DFT results

GGA-PBEsol run on Sc3AsTe [P21/m], La dopant on a Sc site (La_Sc) (12-fold site), 1 out of 18 finished: mean density of states in a window of roughly ±0.4 eV centred on E_F = 0.848 states/eV per atom
GGA-PBEsol run on VUC2 [Pnma], (100) face, 5.5 Å thick layer finished: average nearest-neighbor distance = 2.007 Å, height difference between the highest and lowest nuclei in the film = 4.275 Å, minimum distance between any two atoms = 1.886 Å
AM05 run on VMoSiGe3 [Cm] (remark: doubtful: it includes the strain energy of another functional's geometry) finished: formation energy = -0.32 eV/atom
r²SCAN run on RhV3Ta4 [P4/mmm], W dopant on a Ta site (W_Ta), 1 out of 16 finished: mean density of states in a window of roughly ±0.4 eV centred on E_F = 1.024 states/eV per atom
PBE0-1/3 run on Cd6SSe2Te3 [C222] finished: calculated width of the largest electronic gap close to E_F = 2.474 eV, calculated HOMO-LUMO gap = 2.474 eV
r²SCAN run on Sc2Pd3Al [P-3m1] finished: mean density of states in a window of roughly ±0.4 eV centred on E_F = 0.524 states/eV per atom
mBEEF run on CdAgCsTe2 [I-4m2], Al dopant on a Cd site (Al_Cd), 1 out of 5 finished: energy of substitution = 0.97 eV
rev-vdW-DF2 run on CuAuRh2Sc4 [R-3m], (10-10) face, 6.6 Å thick layer finished: mean density of states in a window of roughly ±0.2 eV centred on E_F = 0.754 states/eV per atom